Crystal; Case; Method; Remark; Result
amorphous mixed oxide of indium, gallium and zinc in the atomic proportions 3:1:2; "Ga atom (bonded to 4 O; to 5 O without the defect; 2.18 Å from the defect) at an O vacancy (charge +2; the missing O was bonded to 3 In and 1 Ga; nearest metals Ga at 2.2 Å, In at 2.3 Å, In at 2.4 Å, In at 2.5 Å and Zn at 3.2 Å)"; r2SCAN meta-GGA; "such values missed their lab check; a learned potential made the glass; the sign means little, as η is near 1"; "⁷¹Ga C_Q -13.8 MHz; EFG tensor asymmetry 0.98"
amorphous In-Ga-Zn oxide (In:Ga:Zn = 1:3:6); "Ga atom (bonded to 5 O; 3.72 Å from the defect) at interstitial H (charge -1; as H on metal; nearest metals Ga at 1.6 Å, Ga at 2.3 Å, Zn at 2.6 Å, Zn at 3.1 Å and Zn at 3.3 Å)"; r2SCAN meta-GGA; "such values missed their lab check; a learned potential made the glass; usually not the lowest form at this charge"; "⁷¹Ga C_Q 14.8 MHz; EFG tensor asymmetry 0.34"
amorphous mixed oxide of indium, gallium and zinc in the atomic proportions 2:2:1; Ga atom (bonded to 4 O at 1.80 to 1.88 Å), defect-free quenched configuration #7; HSE06 on r2SCAN geometries; "such values missed their lab check; a learned potential made the glass"; ⁷¹Ga C_Q -18.6 MHz
amorphous InGaZnO4; "Ga atom (neighbours O at 1.83, 1.83, 1.87 and 1.88 Å; nearest metal Ga at 2.96 Å; 2.4 Å from the defect) at interstitial H (charge +1; as a hydroxyl; nearest metals Ga at 2.4 Å, Zn at 2.5 Å, Zn at 2.7 Å, Zn at 2.8 Å and Ga at 3.0 Å)"; HSE06 on r2SCAN geometries; "such values missed their lab check; a learned potential made the glass"; "⁷¹Ga C_Q 15.0 MHz; EFG tensor asymmetry 0.64"
amorphous Ga-Zn-O with Ga:Zn = 2:1; "Ga atom (bonded to 4 O; 2.20 Å from the defect) at interstitial H (charge +1; as a hydroxyl; nearest metals Ga at 2.2 Å, Ga at 2.3 Å, Ga at 2.6 Å, Ga at 2.8 Å and Ga at 3.4 Å)"; r2SCAN meta-GGA; "such values missed their lab check; a learned potential made the glass"; "⁷¹Ga C_Q -16.0 MHz; EFG tensor asymmetry 0.48"
amorphous mixed oxide of indium, gallium and zinc in the atomic proportions 2:1:1; "Ga atom (bonded to 4 O; 2.80 Å from the defect) at an O vacancy holding two H (charge +2; as one H on metal and a hydroxyl; the missing O was bonded to 2 Ga and 1 Zn; nearest metals Ga at 1.8 Å, Ga at 1.9 Å, Zn at 2.1 Å, Ga at 2.5 Å and Ga at 3.7 Å)"; r2SCAN meta-GGA; "such values missed their lab check; a learned potential made the glass"; "⁷¹Ga C_Q 21.2 MHz; EFG tensor asymmetry 0.21"
amorphous In-Ga oxide (In:Ga = 1:1); Ga atom (bonded to 5 O at 1.87 to 1.99 Å), defect-free, quenched sample 3; r2SCAN with semicore states; "such values missed their lab check; a learned potential made the glass"; ⁷¹Ga C_Q 12.2 MHz
amorphous mixed oxide of indium, gallium and zinc in the atomic proportions 4:2:3; "Ga atom (bonded to 4 O; 3.03 Å from the defect) at an O vacancy holding one H (charge +1; as H on metal; the missing O was bonded to 1 In, 1 Ga and 2 Zn; nearest metals Zn at 1.9 Å, Zn at 2.0 Å, Ga at 2.9 Å, Ga at 3.0 Å and In at 3.7 Å)"; HSE06 on r2SCAN geometries; "such values missed their lab check; a learned potential made the glass; includes a lasting rearrangement of the glass"; ⁷¹Ga C_Q 17.2 MHz
amorphous mixed oxide of indium, gallium and zinc in the atomic proportions 1:2:1; Ga atom (bonded to 4 O at 1.82 to 1.87 Å), defect-free quenched configuration #1; r2SCAN with semicore states; "such values missed their lab check; a learned potential made the glass; the sign means little, as η is near 1"; ⁷¹Ga C_Q 14.8 MHz
amorphous Ga-Zn-O with Ga:Zn = 5:1; "Ga atom (neighbours O at 1.85, 1.85 and 1.91 Å; H at 1.55 Å; nearest metal Ga at 2.73 Å; 1.55 Å from the defect) at interstitial H (charge -1; as H on metal; nearest metals Ga at 1.5 Å, Ga at 2.0 Å, Ga at 3.2 Å, Zn at 3.3 Å and Ga at 3.6 Å)"; LAK on r2SCAN geometries; "such values missed their lab check; a learned potential made the glass; usually not the lowest form at this charge; includes a lasting rearrangement of the glass; the sign means little, as η is near 1"; "⁷¹Ga C_Q -24.9 MHz; EFG tensor asymmetry 0.96"
amorphous Ga-Zn-O with Ga:Zn = 1:2; Ga atom (bonded to 5 O at 1.92 to 2.17 Å), defect-free quenched configuration #2; HSE06 on r2SCAN geometries; "such values missed their lab check; a learned potential made the glass"; ⁷¹Ga C_Q -10.4 MHz
amorphous In-Ga-O with In:Ga = 1:2; Ga atom (bonded to 5 O at 1.87 to 2.07 Å), defect-free quenched configuration #1; HSE06 on r2SCAN geometries; "such values missed their lab check; a learned potential made the glass"; ⁷¹Ga C_Q 18.3 MHz
amorphous In-Ga-O with In:Ga = 3:1; "Ga atom (bonded to 5 O; 2.79 Å from the defect) at interstitial H (charge -1; as a hydroxyl; nearest metals In at 2.6 Å, In at 2.6 Å, In at 2.7 Å, Ga at 2.8 Å and Ga at 2.9 Å)"; LAK on r2SCAN geometries; "such values missed their lab check; a learned potential made the glass; it may ionize in a larger cell; metals trap two of the electrons, and in HSE06 such forms are almost never as stable as charge +1"; ⁷¹Ga C_Q 10.8 MHz
amorphous mixed oxide of indium, gallium and zinc in the atomic proportions 1:3:2; Ga atom (bonded to 4 O at 1.81 to 1.87 Å) (the lower in coupling of 2 such), defect-free quenched configuration #4; HSE06 on r2SCAN geometries; "such values missed their lab check; a learned potential made the glass"; ⁷¹Ga C_Q -11.5 MHz
Ga2O3 in the amorphous state; "Ga atom (neighbours O at 1.86, 1.89, 1.93, 1.96 and 2.00 Å; nearest metal Ga at 2.86 Å; 3.91 Å from the defect) at interstitial H (charge +1; as a hydroxyl; nearest metals Ga at 2.2 Å, Ga at 2.3 Å, Ga at 2.6 Å, Ga at 2.9 Å and Ga at 2.9 Å)"; LAK on r2SCAN geometries; "such values missed their lab check; a learned potential made the glass; includes a lasting rearrangement of the glass"; "⁷¹Ga C_Q -20.8 MHz; EFG tensor asymmetry 0.76"
amorphous In-Ga-Zn oxide (In:Ga:Zn = 2:3:1); "Ga atom (bonded to 4 O; 3.56 Å from the defect) at interstitial H (charge -1; as H on metal; nearest metals Zn at 1.6 Å, Ga at 2.6 Å, Ga at 2.7 Å, Ga at 3.1 Å and Ga at 3.1 Å)"; LAK on r2SCAN geometries; "such values missed their lab check; a learned potential made the glass; usually not the lowest form at this charge"; ⁷¹Ga C_Q -19.9 MHz
amorphous Ga-Zn-O with Ga:Zn = 1:1; Ga atom (bonded to 4 O at 1.81 to 1.96 Å), defect-free quenched configuration #1; r2SCAN with semicore states; "such values missed their lab check; a learned potential made the glass"; ⁷¹Ga C_Q 26.6 MHz
amorphous Ga-Zn-O with Ga:Zn = 1:5; Ga atom (bonded to 4 O at 1.81 to 1.93 Å), defect-free quenched configuration #2; r2SCAN with semicore states; "such values missed their lab check; a learned potential made the glass"; ⁷¹Ga C_Q -16.8 MHz
amorphous In-Ga-O with In:Ga = 1:5; "Ga atom (neighbours O at 1.91, 1.92, 2.02, 2.09 and 2.25 Å; H at 1.66 Å; nearest metal Ga at 3.02 Å; 1.66 Å from the defect) at interstitial H (charge -1; as H on metal; nearest metals Ga at 1.7 Å, In at 2.3 Å, Ga at 2.5 Å, In at 2.8 Å and In at 3.1 Å)"; HSE06 on r2SCAN geometries; "such values missed their lab check; a learned potential made the glass; usually not the lowest form at this charge"; "⁷¹Ga C_Q 30.7 MHz; EFG tensor asymmetry 0.59"
amorphous mixed oxide of indium, gallium and zinc in the atomic proportions 1:1:2; Ga atom (bonded to 4 O at 1.82 to 1.86 Å), defect-free quenched configuration #2; r2SCAN with semicore states; "such values missed their lab check; a learned potential made the glass"; ⁷¹Ga C_Q 19.2 MHz